formula  case  functional  remark  result
free-standing (010) slab of antipolar orthorhombic (Pbca) HfO2 with 8 cation layers  10.0 x 5.2 x 5.0 Å reference cell for hkl, uncovered surfaces  LDA on r²SCAN+rVV10 geometries  not checked against measurements  surface formation energy (mean of both faces) 2.0 J m-2; ΔE_tot w.r.t. the bulk P21/c phase 428.6 meV per cation; polymorph energy of the bulk from which the slab was cut, measured from the monoclinic (P21/c) bulk 28.9 meV per cation; absolute vacuum-level difference between the two surfaces 0.00 eV
a free-standing (100) film of 6 cation layers cut from polar orthorhombic (Pca21) ZrO2  polar axis c, with 1 HCl taken up on each face per 26 Å² cell  PBEsol on r²SCAN+rVV10 geometries  not checked against measurements  surface formation energy (mean of both faces, relative to the crystal and free HCl at 0 K) 0.5 J m-2; energy with respect to the bulk monoclinic (P21/c) phase and isolated HCl at 0 K 178.8 meV per cation; polymorph energy of the bulk from which the slab was cut, measured from the monoclinic (P21/c) bulk 52.3 meV per cation; ΔE_ads per HCl vs. the bare slab (exothermic if negative) -1.581 eV
free-standing (111) slab of polar orthorhombic (Pca21) Hf0.5Zr0.5O2 with 4 cation layers  c-axis polarization, alternating hafnium and zirconium planes, uptake of 1 OH⁻ per 45 Å² on the positive face and as many H⁺ on the negative face  PBEsol on r²SCAN+rVV10 geometries  not checked against measurements  surface formation energy (mean of both faces, relative to the crystal and free H2O at 0 K) 1.0 J m-2; energy with respect to the bulk monoclinic (P21/c) phase and isolated H2O at 0 K 396.8 meV per cation; polymorph energy of the bulk from which the slab was cut, measured from the monoclinic (P21/c) bulk 55.2 meV per cation; E(products) − E(reactants) per pair of charges put on the faces when the bare slab takes up H2O -2.023 eV